| formula | symmetry | method | result |
|---|---|---|---|
| La2RuAu3Al4 | P-4m2, tetragonal | r2SCAN | La-5d N(EF) per eV per La atom 0.79; La-4f N(EF) per eV per La atom 0.072; Ru-4d N(EF) per eV per Ru atom 0.58; Au-5d N(EF) per eV per Au atom 0.074; Al-3p N(EF) per eV per Al atom 0.42 |
| Ti5Zn2Ga | I4/mmm, tetragonal | r2SCAN | Ti-3d N(EF) per eV per Ti atom 0.82; Zn-3d N(EF) per eV per Zn atom 0.013; Ga-4s N(EF) per eV per Ga atom 0.012; Ga-4p N(EF) per eV per Ga atom 0.14 |
| Ho3Os4Si13 | Pm-3n | r2SCAN | Ho-5d N(EF) per eV per Ho atom 0.29; Os-5d N(EF) per eV per Os atom 0.31; Si-3p N(EF) per eV per Si atom 0.21 |
| Ba2Mg5In3 | Ibam, orthorhombic | r2SCAN | Ba-5d N(EF) per eV per Ba atom 0.84; In-5s N(EF) per eV per In atom 0.030; In-5p N(EF) per eV per In atom 0.91 |
| Rb2MgUTe4 | P2/m, monoclinic | r2SCAN+rVV10 | U-6d N(EF) per eV per U atom 0.059; U-5f N(EF) per eV per U atom 1.56; Te-5s N(EF) per eV per Te atom 0.004; Te-5p N(EF) per eV per Te atom 0.13 |
| LiAg5Cl8 | I-4, tetragonal | r2SCAN | Ag-4d N(EF) per eV per Ag atom 0.73; Cl-3p N(EF) per eV per Cl atom 0.62 |
| HfTa2Rh5 | Pbam | r2SCAN | Hf-5d N(EF) per eV per Hf atom 1.10; Ta-5d N(EF) per eV per Ta atom 0.79; Rh-4d N(EF) per eV per Rh atom 0.50 |
| Sc3NiPt2In3 | P-62m, hexagonal | r2SCAN | Sc-3d N(EF) per eV per Sc atom 0.98; Ni-3d N(EF) per eV per Ni atom 0.61; Pt-5d N(EF) per eV per Pt atom 0.17; In-5s N(EF) per eV per In atom 0.025; In-5p N(EF) per eV per In atom 0.65 |
| Y7Ru6Sn23 | P-3m1, trigonal | r2SCAN | Y-4d N(EF) per eV per Y atom 0.39; Ru-4d N(EF) per eV per Ru atom 0.45; Sn-5s N(EF) per eV per Sn atom 0.034; Sn-5p N(EF) per eV per Sn atom 0.31 |
| Ag2CoF5 | Pbam, orthorhombic | r2SCAN+U+rVV10 | Ag-4d N(EF) per eV per Ag atom 0.74; Co-3d N(EF) per eV per Co atom 2.05; F-2p N(EF) per eV per F atom 0.21 |
| Mg3CoPt12 | P4/mmm | r2SCAN | Co-3d N(EF) per eV per Co atom 0.65; Pt-5d N(EF) per eV per Pt atom 0.83 |
| Ag2ZnAlS4 | I-4, tetragonal | r2SCAN | Ag-4d N(EF) per eV per Ag atom 0.79; Zn-3d N(EF) per eV per Zn atom 0.067; Al-3p N(EF) per eV per Al atom 0.052; S-3p N(EF) per eV per S atom 1.10 |